At the PBEsol level, Si: the Si(001) surface with 2 Cl and 1 Si added, structure 423d3a shows an energy referenced to the starting point of 0.17 eV. According to PBEsol, HfO2: monoclinic HfO2 with 1 Ti added, and 1 Hf and 1 O removed, structure 9e8d30 has an energy referenced to the starting point of -0.45 eV. At the PBEsol level, SiO2: α-quartz with 1 N added and 2 O removed, in charge state +1, structure 5b38a3 shows an energy referenced to the starting point of 0.62 eV.